Simulation summary

Task: estimate the r2SCAN meta-GGA result for monoclinic Ra2Mg3H10 (C2/m, #12).
Answer: mean Ra Bader volume 29.4 Å3, mean Mg Bader volume 5.9 Å3 and mean H Bader volume 12.5 Å3

Q: What does r²SCAN+rVV10 give for Na3Tl3SnI8 (R-3m)?
A: The V/N is 39.2 Å^3/atom.

Q: What does r²SCAN shifted to the HSE06 gap give for rhombohedral HfNb3O6 (R-3, #148)?
A: The theoretical excess of the optical onset over the energy gap is 0.23 eV, the photon energy hν at the 10 per micron onset of direct absorption is 2.96 eV, the optical absorption coefficient for vertical transitions at a wavelength of 589 nm is 0.00 per μm and the ideal PCE at 0.5 μm absorber thickness (direct transitions only) is 15.4 %.

Q: What does r2SCAN meta-GGA give for Ag2Pd(NO2)4 (P21/c)?
A: The elastic stiffness constant C11 is 44.2 GPa, the elastic stiffness constant C12 is 33.0 GPa, the elastic stiffness constant C13 is 17.4 GPa, the elastic stiffness constant C22 is 56.6 GPa, the elastic stiffness constant C23 is 18.0 GPa and the elastic stiffness constant C33 is 26.1 GPa.

Q: What does r2SCAN meta-GGA give for orthorhombic ZrPdCu2 (Pmmn, #59)?
A: The elastic stiffness constant C44 is 64.6 GPa, the elastic stiffness constant C55 is 17.4 GPa and the elastic stiffness constant C66 is 38.8 GPa.

Task: estimate the r2SCAN meta-GGA result for tetragonal Sc2CoRh (P4/mmm, #123).
Answer: V/N 16.0 Å^3/atom

Task: estimate the r2SCAN meta-GGA result for trigonal Zr4Bi2AsP (P-3m1, #164).
Answer: ⟨q_Bader⟩(Zr) 1.53 e, ⟨q_Bader⟩(Bi) -1.19 e, ⟨q_Bader⟩(As) -1.81 e and ⟨q_Bader⟩(P) -1.95 e

Task: estimate the r2SCAN meta-GGA result for orthorhombic MgRh3B (Amm2, #38).
Answer: mean Mg Bader volume 5.5 Å3, mean Rh Bader volume 18.0 Å3 and mean B Bader volume 6.6 Å3

Q: What does r2SCAN meta-GGA give for tetragonal Sr2CuAu4Sn3 (P-4m2, #115)?
A: The Drude plasma frequency is 4.51 eV, the root-mean-square Fermi velocity is 7.33 ×10⁵ m/s, the ρλ is 18.6 ×10⁻¹⁶ Ω m², the smallest intraband plasma frequency is 3.53 eV, the largest intraband plasma frequency is 4.93 eV and the product of resistivity and electron mean free path along the most favourable axis is 15.2 ×10⁻¹⁶ Ω m².

Task: estimate the r2SCAN meta-GGA result for hexagonal ZrCo3Si2 (P6/mmm, #191).
Answer: mean imaginary part of the interband dielectric function from 800 to 2500 nm 29

Task: estimate the r2SCAN meta-GGA result for tetragonal HfTi2Pt4Sb4 (I-42m, #121).
Answer: pressure coefficient of the band gap dE_g/dP 1.6 meV/GPa, theoretical bandgap volume deformation potential α_V -0.21 eV, theoretical a_V (lowest direct gap) -0.49 eV and bulk modulus −V(∂P/∂V) 131 GPa

Task: estimate the r2SCAN meta-GGA result for tetragonal ordered RhIn0.75Ga0.25 (P4/mmm, #123).
Answer: elastic stiffness constant C11 282 GPa, elastic stiffness constant C12 102 GPa, elastic stiffness constant C13 155 GPa, elastic stiffness constant C33 226 GPa, elastic stiffness constant C44 85.2 GPa and elastic stiffness constant C66 75.3 GPa